DFT-PBEsol run on intermetallic ReTc₃ (Pm3̄n), (110) slab finished: surface energy per unit area = 3.2 J m-2
DFT-r2SCAN run on La3Mn2N6 (I4/mmm), (110) surface finished: surface energy per unit area = 0.8 J m-2
DFT-r2SCAN run on intermetallic Co₂NiZnGa₂ (P3̄m1), (101̄2) slab finished: surface energy per unit area = 1.6 J m-2
DFT-r2SCAN run on titanium tungsten nitride (TiWN₂) (P6₃/mmc), (101̄2) slab finished: surface energy per unit area = 1.6 J m-2